First-principles data

When AuSr2O2F (space group R-3m, rhombohedral) is calculated with PET-OMAD-S (machine-learned potential), the softest optical mode frequency at q = 0 (negative if unstable) is 57.22 cm-1.
When AlKRb2F6 (space group P-3m1, trigonal) is calculated with SevenNet-l3i5 (machine-learned potential), the softest optical mode frequency at q = 0 (negative if unstable) is -49.11 cm-1.
When AuTa5 (space group Cmmm, orthorhombic) is calculated with hybrid DFT (HSE06), the softest optical mode frequency at q = 0 (negative if unstable) is 77.77 cm-1.
We ran rVV10 on ordered W0.75Mo0.25Se2 (space group P-6m2, hexagonal) (+2.4% biaxial strain in the (0001) plane) and found that its softest optical mode frequency at q = 0 (negative if unstable) is 14.21 cm-1.